Calculated properties

Calculations on Ti(0001)/LaScO3(001) with r2SCAN+rVV10 yield a vertical distance across the interface of 1.25 Å.
Calculations on Ir(001) on SrO(001) (rock salt structure) with r2SCAN+rVV10 yield a vertical distance across the interface of 2.29 Å.